LiZn2GaS4 (Pmn21), P on S's site by the study of a defect (r2SCAN+rVV10, against HSE06's band edges) -> energy of formation of the defect with the Fermi energy at the gap centre, in the growth limit that favours it 1.19 eV
BeAlAsTe (Pca21), Ge_As center by the study of a defect (r2SCAN, against HSE06's band edges) -> energy of formation of the defect with the Fermi energy at the gap centre, in the growth limit that favours it 0.46 eV
copper magnesium aluminum telluride (CuMg3AlTe5) (P1), Ni_Cu center by the study of a defect (r2SCAN+rVV10, against HSE06's band edges) -> energy of formation of the defect with the Fermi energy at the gap centre, in the growth limit that favours it 0.86 eV
MgAl2SiN4 (Pmn21), Na_i center by the study of a defect (r2SCAN, against HSE06's band edges) -> energy of formation of the defect with the Fermi energy at the gap centre, in the growth limit that favours it 3.88 eV, formation energy of interstitial Na at mid-gap, referenced to elemental Na 3.88 eV